We ran r²SCAN+rVV10//PBE0-D3(BJ) on the gas-phase reaction Al(EtCp)Cl2 → Al(CH3)Cl2 + cyclo[C(CH2)CHCHCHCH] (remark: not checked against measurements) and found that its reaction enthalpy at 298 K is 162.0 kJ/mol. When a Sn–C defect pair (Sn(Si)–C(Si)) in α-quartz silica (charge 0, C1 symmetry, local vibrational mode: the 2nd highest of 5, in a phonon gap) is calculated with r²SCAN (remark: the structure may be metastable in r2SCAN), the angle of the motion from the c axis (for the defect's C) is 32 degrees. We ran B2GP-PLYP-D3(BJ)//ωB97X-D3(BJ) on gaseous RhCp(CO)(PMe3) (name: carbonyl(cyclopentadienyl)(trimethylphosphine)rhodium) (remark: not checked against measurements; the ion is at best metastable) and found that its anion vertical detachment energy is 0.77 eV. We ran r²SCAN+rVV10 on polar orthorhombic (Pca21) Hf0.5Zr0.5O2 with Sn on 6.25% of the cation sites ((111) film at 0% biaxial strain, one quasi-random Hf15Zr15Sn2O64 cell) and found that its mean Bader charge of Sn is 2.60 e, its mean Bader charge of Hf is 2.73 e, its mean Bader charge of Zr is 2.69 e and its mean Bader charge of O is -1.35 e. When the gas-phase conversion of HfF₄ to HfClF₃ via protonolysis by HCl with release of HF is calculated with ωB97M-V//ωB97X-D3(BJ) (remark: this method missed its lab check on activation energies; the saddle lies below the separated products), the activation enthalpy at 298 K (from separated reactants, singlet path) is 9.2 kJ/mol. We ran r²SCAN on an O atom (bonded to 1 In and 2 Ga at 1.81 to 2.23 Å) in a-In–Ga–Zn–O with cation ratio In:Ga:Zn = 2:2:1 (defect-free, quenched sample 8) (remark: such values missed their lab check; a learned potential made the glass) and found that its quadrupole coupling C_Q of ¹⁷O is -4.96 MHz and its field-gradient asymmetry η is 0.86. We ran ωB97M-V/SMD//B3LYP-D4 with no outer waters on the neutral complex [Hf(CH₄N₂O)(OH)₄(H₂O)] in water (octahedral, singlet, ligand bound by 1 carbonyl O; ligand, in any protonation state: urea) and found that its intrinsic atomic orbital charge on Hf is 1.68 e, its intrinsic atomic orbital charge on the urea ligand is 0.19 e, its mean intrinsic atomic orbital charge per hydroxide ligand is -0.51 e, its intrinsic atomic orbital charge on the water ligand is 0.17 e and its intrinsic atomic orbital charge on the most positive H is 0.435 e. We ran LDA on tetragonal (P42/nmc) ZrO2 with Al on 12.5% of the cation sites and compensating vacancies on 3.12% of the O sites, with the dopants filling adjacent cation planes in turn, normal to the polar phase's a axis (stress-free, Zr28Al4O62 cell) (remark: not checked against measurements) and found that its shortest edge of the pseudocubic cell is 5.000 Å, its middle edge of the pseudocubic cell is 5.018 Å and its longest edge of the pseudocubic cell is 5.091 Å. We ran DD-PBE0 on N on O's site in amorphous InGaZnO4 of low density (4.75 g/cm³) (remark: a learned potential made the glass; not checked against measurements, and a related check on crystals missed; the sites that gave a value needn't be typical) and found that its standard deviation over sites of the reaction energy of filling the O vacancy (from ½N2, charge +2 when empty and -1 when filled, Fermi level at the conduction band minimum) is 0.60 eV. When CHOH* dissociation to HCO* + H* at the (111) surface of platinum is calculated with r²SCAN+rVV10//rev-vdW-DF2 (remark: not checked against measurements), the reaction energy (each species adsorbed separately) is -0.11 eV. When a Ga atom (bonded to 4 O; 2.97 Å from the defect) at interstitial H (charge -1; as a hydroxyl; nearest metals Ga at 2.4 Å, Zn at 2.5 Å, Zn at 2.6 Å, Ga at 2.8 Å and Ga at 3.0 Å) in amorphous In-Ga-Zn oxide (In:Ga:Zn = 1:1:4) is calculated with r²SCAN (remark: such values missed their lab check; a learned potential made the glass; it may ionize in a larger cell; metals trap two of the electrons, and in HSE06 such forms are almost never as stable as charge +1), the quadrupole coupling C_Q of ⁷¹Ga is -8.8 MHz and the field-gradient asymmetry η is 0.60. We ran rev-vdW-DF2 on cyclo[CH(CH₂CH₃)CH₂CH₂CH₂CH₂CH₂]* on Ru(101̄1) and found that its zero-point energy change on adsorption is -0.1 eV, its net Bader charge on the adsorbate is 0.03 e, its work function change on adsorption (one adsorbate per 0.93 nm²) is -0.99 eV and its highest harmonic wavenumber of the adsorbate is 3023 cm-1. We ran LAK + Landauer transport on the fcc Cu(111)/bcc W(110)/fcc Cu(111) sandwich with 2 atomic layers of W (listed from the bottom up, matched at 9:7:9 surface cells, strained by up to 1.7%, each crystal's close-packed rows turned from the last one's by 7° then 7°, the two leads aligned) (remark: the same calculation in r2SCAN missed its lab check on sharp joins of pure metals; an idealized interface) and found that its specific resistance is 0.846 fΩ m², its mean electron reflection probability is 48.5 % and its Landauer conductance per area is 0.5735 ×10¹⁵ S/m². When ZrO₂ in the polar orthorhombic Pca2_1 structure with Ge replacing 6.25% of the cations, the dopants filling adjacent (001) cation planes of the polar phase in turn (stress-free, Zr30Ge2O64 cell, uniform polarization reversal with the polar and spacer layers swapping roles) is calculated with GGA-PBEsol (remark: not checked against measurements), the switching barrier is 11.3 meV per formula unit, the energy of the reversed state relative to the start, with the dopants left in place is -12.4 meV per formula unit and the spontaneous polarization (half the charge switched along c) is 45.8 μC/cm². When a free-standing 0.67 nm thick (110) film of Rh (rhodium) (Fm3̄m) (5 atomic layers, with 9.8 N atoms/nm² adsorbed in an ordered layer on the top face) is calculated with r²SCAN (remark: magnetic here, unlike the bulk, perhaps spuriously; functionals differ widely on its moments), the density of states at the Fermi level (per atom of the conductor) is 1.38 states/(eV atom). We ran ωB97M-V//r²SCAN+rVV10 on clean alpha-phase Al₂O₃(0001) substrate after C₂H₂ adsorption (coverage 0.73 per nm², intact) and found that its adsorption energy (negative if bound) is -0.96 eV. We ran transition-state theory on HSE06-D3(BJ)//r²SCAN+rVV10 on the reaction [C2H5O]* + MoO2Cl2 → Cl* + [C2H5O]MoO2Cl at a full inhibitor layer of ethanol (bound by EtOH + OH* → C2H5O* + H2O; 3.4 per nm²) on amorphous WO3 with 4.1 OH per nm² (a model of tungsten's native oxide) (1.46 nm² cell, gas at 10 Pa) (remark: not checked against measurements; from a constrained structure, not a true saddle; one patch of a glass that a learned potential made; the products lie above the transition state; with estimated vibrations) and found that its log10 of the rate constant of the reaction from the adsorbed state in s⁻¹ (400 °C) is -0.2. We ran RPBE ΔSCF on r²SCAN+rVV10 geometries on a P atom (bonded to 3 H, and to Al of the surface) of intact adsorbed PH3 on bare Al(111) slab (coverage 0.91 per nm²) (remark: not checked against measurements) and found that its core-level P 2p3/2 binding-energy shift (relative to P bonded to 3 H in gaseous PH3, after adding the adsorbate-free surface's work function) is -1.78 eV. We ran r²SCAN on the Al vacancy on Al-terminated D513 Ni2Al3(0001) (ideal cut, lowest-energy termination) (remark: not checked against measurements; this ideal face wouldn't be stable in equilibrium) and found that its effective formation energy (against the bulk, stoichiometric crystal at 300 °C) is 1.65 eV. We ran RPBE on rescaled r²SCAN geometries on RuSi (ruthenium monosilicide) (Pm3̄m) (remark: not checked against measurements) and found that its bulk ballistic conductance per area at 300 K (along [100]) is 0.444 ×10¹⁵ S/m². We ran RPBE on the Σ11 (332)[1-10] symmetric tilt grain boundary in fcc Au (remark: the same calculation in r2SCAN missed its lab check) and found that its grain boundary energy is 0.265 J/m². When Y in place of Hf paired with a vacancy of O at the 180° domain wall on (100) in polar orthorhombic (Pca21) HfO2 (with the tetragonal pattern reversed and the polar layers in register, charge +1, defect at (0, 0, 0) and (0.25, -0.25, 0.25) of the non-polar parent's cell, 3-fold O site, one defect per 51 Å² of wall) is calculated with PBEsol on r²SCAN+rVV10 geometries (remark: not checked against measurements; the defect changes its form as the wall passes; a layer can be half reversed, so the wall's places are only nominal; the wall slides freely from some places; the wall is held partway through a step, so it depends on the defects' spacing; uncorrected for its images' field, which can attract the wall), the binding energy to the wall (positive if they attract) is 1.278 eV. When gaseous SbFBr (name: bromofluoroantimony) is calculated with ωB97X-D3(BJ), the Sb-F distance is 1.913 Å, the Sb-Br distance is 2.462 Å and the Br-Sb-F angle is 97 degrees. When a lone Cl ad-atom on Cu(100) is calculated with RPBE (remark: not checked against measurements), the adsorption energy from the free atom (negative if bound) is -3.027 eV.